Task: estimate the DD-PBE0 on HSE06 geometries result for the F_O–P_Si complex in quartz (SiO2) in P3221 (charge +1, spin 1/2, about C1 symmetry, nucleus: F with 1 Si at 1.59 Å, part of the defect, 2.87 Å from the atom with the most spin) (remark: this charge is never the stable one).
Answer: Fermi contact hyperfine constant for ¹⁹F 10.9 MHz, b(¹⁹F) in A∥ = a + 2b 2.19 MHz and atomic spin population (Voronoi partitioning) 0.001 electrons

Q: What does r2SCAN on HSE06 geometries give for the O_C–F_i complex in 4H-SiC in P63mc (4H polytype, charge 0, spin 1/2, on the quasi-cubic site of C, about Cs symmetry, nucleus: F with 2 Si at 1.67 to 1.98 Å, part of the defect, 1.98 Å from the atom with the most spin) (remark: in a test radical the isotropic part was over 25% off the all-electron value)?
A: The Fermi contact hyperfine constant for ¹⁹F is 468 MHz and the b(¹⁹F) in A∥ = a + 2b is 8.82 MHz.